{"compound": "ScMoO₄", "space_group": "C2/m", "method": "r2SCAN+rVV10", "remark": "without LO-TO splitting", "top zone-centre optical mode [cm-1]": 841}
{"compound": "He₂MgNiF₆", "space_group": "R3̄", "method": "r2SCAN+U", "ΔEf [eV per atom]": -1.87}